First-principles data

r²SCAN run on amorphous In-Ga-Zn oxide (In:Ga:Zn = 3:1:2), O atom (neighbours Ga at 1.86 Å (which has 5 O), Zn at 1.94 Å (4 O), Ga at 2.00 Å (5 O), Zn at 2.08 Å (4 O)), defect-free, quenched sample 2 (remark: not checked against measurements; a learned potential made the glass) finished: initial-state O 1s binding energy relative to the average for oxygen in the defect-free film = 0.42 eV
r²SCAN run on amorphous Ga2O3, O atom (bonded to 3 Ga; 3.39 Å from the defect) at an O vacancy (charge 0; the missing O was bonded to 3 Ga; nearest metals Ga at 1.2 Å, Ga at 1.9 Å, Ga at 2.5 Å, Ga at 3.3 Å and Ga at 3.4 Å) (remark: not checked against measurements; a learned potential made the glass; includes a lasting rearrangement of the glass; with the core hole its sign may differ) finished: initial-state O 1s binding energy relative to the average for oxygen in the defect-free film = -0.29 eV, initial-state O 1s core-level binding energy shift relative to the same atom in the defect-free structure = 0.07 eV
r²SCAN run on amorphous mixed oxide of indium, gallium and zinc in the atomic proportions 4:2:3, O atom (bonded to 2 In and 1 Zn; 3.15 Å from the defect) at an O vacancy holding two H (charge 0; as two H on metals; the missing O was bonded to 4 In; nearest metals In at 2.1 Å, In at 2.2 Å, In at 2.6 Å, In at 2.6 Å and In at 3.3 Å) (remark: not checked against measurements; a learned potential made the glass; with the core hole its sign may differ) finished: initial-state O 1s binding energy relative to the average for oxygen in the defect-free film = -0.46 eV, initial-state O 1s core-level binding energy shift relative to the same atom in the defect-free structure = 0.04 eV
r²SCAN run on a-In-Ga-O (cation ratio In:Ga = 1:1), O atom (bonded to 3 In and 1 Ga; 3.82 Å from the defect) at interstitial H (charge +1; as a hydroxyl; nearest metals In at 2.6 Å, Ga at 2.8 Å, In at 2.8 Å, Ga at 3.0 Å and Ga at 3.0 Å) (remark: not checked against measurements; a learned potential made the glass; without the cell's charged background, about 0.2 eV higher per unit of positive charge; with the core hole its sign may differ) finished: initial-state O 1s binding energy relative to the average for oxygen in the defect-free film = 1.36 eV, initial-state O 1s core-level binding energy shift relative to the same atom in the defect-free structure = 0.71 eV
r²SCAN run on amorphous mixed oxide of indium, gallium and zinc in the atomic proportions 10:1:1, O atom (bonded to 4 In; 3.48 Å from the defect) at an O vacancy (charge 0; the missing O was bonded to 3 In; nearest metals In at 1.8 Å, In at 2.3 Å, In at 2.3 Å, In at 3.1 Å and In at 3.6 Å) (remark: not checked against measurements; a learned potential made the glass; it may ionize in a larger cell; with the core hole its sign may differ) finished: initial-state O 1s binding energy relative to the average for oxygen in the defect-free film = -0.18 eV, initial-state O 1s core-level binding energy shift relative to the same atom in the defect-free structure = -0.20 eV
r²SCAN run on glassy InGaZnO4, O atom (bonded to 1 In, 1 Ga and 1 Zn; 4.00 Å from the defect) at an O vacancy (charge 0; the missing O was bonded to 2 In, 1 Ga and 1 Zn; nearest metals In at 1.8 Å, Zn at 1.9 Å, Ga at 2.2 Å, In at 2.7 Å and Zn at 3.2 Å) (remark: not checked against measurements; a learned potential made the glass; with the core hole its sign may differ) finished: initial-state O 1s binding energy relative to the average for oxygen in the defect-free film = -0.64 eV, initial-state O 1s core-level binding energy shift relative to the same atom in the defect-free structure = -0.06 eV
r²SCAN run on amorphous In-Ga-Zn oxide (In:Ga:Zn = 2:1:2), O atom (bonded to 2 In and 1 Zn; 3.55 Å from the defect) at an O vacancy holding one H (charge -1; as H on metal; the missing O was bonded to 3 In and 1 Ga; nearest metals Ga at 1.6 Å, In at 2.2 Å, In at 2.4 Å, In at 2.5 Å and Ga at 3.4 Å) (remark: not checked against measurements; a learned potential made the glass; the structure isn't a minimum in HSE06; it may ionize in a larger cell; metals trap two of the electrons, and in HSE06 such forms are almost never as stable as charge +1; without the cell's charged background, about 0.2 eV higher per unit of positive charge; with the core hole its sign may differ) finished: initial-state O 1s binding energy relative to the average for oxygen in the defect-free film = -0.39 eV, initial-state O 1s core-level binding energy shift relative to the same atom in the defect-free structure = 0.00 eV
r²SCAN run on amorphous In-Zn oxide (In:Zn = 2:1), O atom (of a hydroxyl; neighbours In at 2.22 Å (which has 6 O), In at 2.24 Å (6 O), In at 2.65 Å (6 O); H at 0.974 Å; 0.97 Å from the defect) at interstitial H (charge -1; as a hydroxyl; nearest metals Zn at 2.6 Å, In at 2.7 Å, In at 2.8 Å, Zn at 2.9 Å and In at 3.1 Å) (remark: not checked against measurements; a learned potential made the glass; it may ionize in a larger cell; metals trap two of the electrons, and in HSE06 such forms are almost never as stable as charge +1; without the cell's charged background, about 0.2 eV higher per unit of positive charge; with the core hole its sign may differ) finished: initial-state O 1s binding energy relative to the average for oxygen in the defect-free film = 0.59 eV, initial-state O 1s core-level binding energy shift relative to the same atom in the defect-free structure = 0.83 eV